[transition-state theory on ωB97M-V//r2SCAN+rVV10] α-cristobalite SiO2(101) at a surface fluorine density of 4.9 nm⁻², ligand transfer F* + SOCl2 → Cl* + SOFCl, which hands Cl to a top Si atom (originally bonded to 3 O and 1 F), 1.63 nm² supercell (remark: r2SCAN+rVV10 missed its lab check on barriers): log10 r (r in s⁻¹ per free site) from the gas phase at 1 Torr, 150 °C = -24.0, log10 r (r in s⁻¹ per free site) from the gas phase at 1 Torr, 250 °C = -19.2, log10 r (r in s⁻¹ per free site) from the gas phase at 1 Torr, 350 °C = -16.0, lg(k/s⁻¹) at 150 °C, reactant already adsorbed = -16.4, lg(k/s⁻¹) at 250 °C, reactant already adsorbed = -11.0, lg(k/s⁻¹) at 350 °C, reactant already adsorbed = -7.3
[transition-state theory on HSE06-D3(BJ)//r2SCAN+rVV10] clean Si(001)-2x1, reaction SiH3CH3(g) → SiH2CH3* + H* (dissociative adsorption) at facing atoms of two dimer rows (bare Si and bare Si), 2.36 nm² supercell (remark: r2SCAN+rVV10 missed its lab check on barriers; a lower path may exist; a state with two lone dangling bonds may have a lower, spin-polarized form): log10 r (r in s⁻¹ per free site), from the gas phase at 1 Torr and 1000 °C = 4.4
[transition-state theory on r2SCAN+rVV10] Si0.5Ge0.5(100)(2×1) with one H per dimer atom, etch step (*Ge)2(*SiH)GeF + HF(g) → (*Ge)2GeF2 + *SiH2 (HF breaking the Ge-Si dimer bond), 1.22 nm² supercell (remark: this method missed its lab check on barriers; one random arrangement of the alloy): log10 r (r in s⁻¹ per free site) from the gas phase at 1 Torr, 25 °C = -14.1, log10 r (r in s⁻¹ per free site) from the gas phase at 1 Torr, 250 °C = -6.7, log10 r (r in s⁻¹ per free site) from the gas phase at 1 Torr, 600 °C = -2.6, lg(k/s⁻¹) at 25 °C, reactant already adsorbed = -11.8, lg(k/s⁻¹) at 250 °C, reactant already adsorbed = -1.3, lg(k/s⁻¹) at 600 °C, reactant already adsorbed = 4.3